Calculated properties

1. ScSi2VO8 (I-4m2): RPBE calculated band gap Eg 0.95 eV